Calculated properties

With r²SCAN on r²SCAN+rVV10 geometries, we obtain for the reaction Sr-O + NH3 → Sr-NH2 + H-O of one molecule with one Sr-O bond in amorphous SrTiO3 (at one 2.54 Å bond picked for a low transition state, with the attacked Sr bonded to 6 O, and the leaving O to 1 Ti and 3 Sr at angles of 98°, 109° and 133° to the bond) (remark: the same calculation in r2SCAN+rVV10 missed its lab check on reaction energies; a learned potential made the glass; other bonds change too; the search is unsure in glasses with a metal; the attacked bond doesn't fully break) a ΔE_r with respect to the isolated gas molecule and the empty glass host (exothermic if < 0) of 0.41 eV.